Calculated properties

## Mg4ZnCd2O7 (space group Cm)
DFT-PBEsol results
remark: doubtful: it includes the strain energy of another functional's geometry
mixing energy relative to Mg4Zn3O7 and Mg4Cd3O7 in the C2/m structure: 17.67 meV per atom